At the r²SCAN+rVV10 level, the reaction BH2* → BH* + H* (decomposition of an adsorbed fragment; the group's H moves to a surface C atom that is bonded to its site) at the two atoms of one dimer (C-BH2 and bare C) on diamond(001)-2×1, otherwise covered with H (surface supercell of 1.01 nm²) (remark: not checked against measurements; other bonds change too; the surface rearranged as it relaxed) shows a reaction energy of 0.37 eV.
At the rev-vdW-DF2 level, the surface reaction HCOOH_ads → CHOH_ads + O_ads on Ir(211) with 12.8 × 10¹⁴ cm⁻² of preadsorbed F (A = 1.09 nm²) (remark: not checked against measurements; the layer rearranges into a higher form than its reference, and a lower one may exist) shows a reaction energy (each species adsorbed separately) of 0.57 eV.
According to r²SCAN+rVV10//rev-vdW-DF2, the reaction Ta(HI)(NH)I4* → Ta(NH)I4* + HI* on N-terminated ε-TaN(10-11) (remark: this method puts whole depositions too far uphill) has a reaction energy (each species adsorbed separately) of -3.07 eV.
At the RPBE//r²SCAN+rVV10 level, the etch step (*O)SiF3 + CF3(g) → *O• + SiF3(CF3)(g) (CF3• breaking the last Si-O back bond, from the Si side; once the site has reacted with 2 HF) on a-SiO2 with an areal fluorine density of 4.1×10¹⁴ cm⁻² (site with one Si atom initially bonded to three F (1.56, 1.57, 1.57 Å) and one O (1.60 Å), 1.45 nm² surface cell) (remark: not checked against measurements; one patch of a glass that a learned potential made; one site of one small amorphous model; other bonds change too; the surface is metastable, as it has a lower form) shows a reaction energy (from the separated reactants to the separated products) of 2.04 eV, a reaction energy (from the separated reactants to the adsorbed products, before desorption) of 2.57 eV and a desorption energy of the gaseous product of -0.53 eV.
At the rev-vdW-DF2 level, the dissociation of adsorbed SiH3Cl into adsorbed SiH2Cl and H on O-covered, Si-terminated tetragonal WSi2(112) (12.9 O nm⁻²) (A = 1.24 nm²) (remark: not checked against measurements; the surface itself rearranges; it may split as it lands; may include a further rebuilding of the surface) shows a reaction energy (each species adsorbed separately) of -0.15 eV.
At the rev-vdW-DF2 level, I elimination from adsorbed cyclo[CH(SiI)CHCHCHCH] to adsorbed cyclo[CH(Si)CHCHCHCH] plus adsorbed I on the Si-terminated Mo5Si3(110) surface (remark: not checked against measurements; a bond is so stretched that an adsorbate may be little more than its pieces) shows a reaction energy (each species adsorbed separately) of -0.47 eV.
At the r²SCAN+rVV10 level, the etch step (*N)2SiF2 + F2(g) → (*N)SiF3 + *NF (F2 breaking the Si-N back bond; once the site has reacted with 1 HF) on amorphous Si3N4 surface with 4.3 F/nm² and 4.3 NH/nm² (Si center, neighbors before reaction F (1.58 Å), F (1.58 Å), N (1.72 Å) and N (1.74 Å), scission of the 1.74 Å bond, 1.16 nm² cell) (remark: not checked against measurements; its edge-sharing tetrahedra may be unusually reactive; one patch of a glass that a learned potential made; one site of one small amorphous model; the surface is metastable, as it has a lower form) shows a reaction energy (from the separated reactants to the product) of -3.75 eV.
At the r²SCAN+rVV10 level, the ligand transfer F* + HBr → Br* + HF, which hands Br to a top In atom (originally bonded to 3 O and 3 F) on F-covered bixbyite In2O3(111) with 3.4 F atoms per nm² (cell area 1.78 nm²) (remark: not checked against measurements) shows a reaction energy (from the separated reactants to the separated products) of -0.57 eV, a reaction energy (from the separated reactants to the adsorbed products, before desorption) of -1.22 eV and a desorption energy of the gaseous product of 0.65 eV.
At the rev-vdW-DF2//r²SCAN+rVV10 level, the reaction Cl* + H* → HCl(g) (recombinative desorption) at two bonded surface atoms (Ga-Cl and As-H) on GaAs (110) surface, otherwise clean (surface supercell of 1.35 nm²) (remark: not checked against measurements) shows a reaction energy (to the separated products) of 1.12 eV, a reaction energy (to the adsorbed products, before desorption) of 0.87 eV and a desorption energy of the gaseous product of 0.25 eV.
At the optB88-vdW//rev-vdW-DF2 level, CH3OH(ads) → CH3(ads) + OH(ads) on ethylbenzene-precovered Ru(10-15) (1.8 PhEt per nm²) (1.69 nm² cell, PhEt: ethylbenzene) (remark: not checked against measurements) shows a reaction energy (each species adsorbed separately) of -1.24 eV.
At the rev-vdW-DF2//r²SCAN+rVV10 level, the etch step *GaCl2 + Cl2(g) → *GaCl2-Cl + Cl (on 1 P), where Cl is shared with Ga (Cl2 splitting its Cl-Cl bond; once the site has reacted with 2 Cl2) on uncovered GaP (110) crystal face (in-plane cell area of 1.25 nm²) (remark: not checked against measurements) shows a reaction energy (from the separated reactants to the product) of -2.97 eV.
According to r²SCAN+rVV10//rev-vdW-DF2, the fragmentation of surface-bound Mo(NH3)P(PF3)2 into surface-bound Mo(NH3)P(PF3) and PF3 on the (001) face of beta-Mo2N terminated by molybdenum and nitrogen (remark: this method puts whole depositions too far uphill) has a reaction energy (each species adsorbed separately) of 0.19 eV.
At the r²SCAN+rVV10//rev-vdW-DF2 level, the reaction AlHI* → AlI* + H* on Al-terminated D023-ZrAl3(110) (remark: this method puts whole depositions too far uphill) shows a reaction energy (each species adsorbed separately) of 0.03 eV.
At the rev-vdW-DF2 level, the elementary step CHCCHCC* → CCCHCC* + H* on CoAl(110) (Al/Co termination, I precoverage 3.3 nm⁻²) (A = 0.91 nm²) (remark: not checked against measurements) shows a reaction energy (each species adsorbed separately) of 0.17 eV.
At the r²SCAN+rVV10 level, the etch step F2(g) → F (on a further I) + F (on a further I), with none of the surface's bonds parted, and I-I formed (the first reaction of F2 near the Si-Si dimer bond of (*Si)2(*SiI)SiI) on iodine-passivated Si(100)-2×1 surface with one iodine atom on each dimer atom (in-plane cell area of 1.18 nm²) (remark: not checked against measurements; includes the strain of a crowded layer) shows a reaction energy (from the separated reactants to the product) of -1.45 eV.
According to r²SCAN+rVV10, the etch step (*Si)GeCl3 + *Si-Cl → *Si-*Si + GeCl4(g), where the two that stay were already bonded before the step (GeCl4 leaving, with a neighbour's Cl; once the site has reacted with 2 HCl) on Cl/Si0.5Ge0.5(100)-(2×1) at a coverage of one Cl on each dimer atom (Ge site with initial Ge-Cl bond lengths of 2.15, 2.16 and 2.16 Å and Ge-Si of 2.45 Å, cleavage of the 2.45 Å bond, 1.22 nm² surface cell) (remark: this method missed its lab check on desorption; includes the strain of a crowded layer; may include the relief of strain in an etched pit; one random arrangement of the alloy) has a reaction energy (to the separated products) of 1.69 eV and a desorption energy of the gaseous product of 0.34 eV.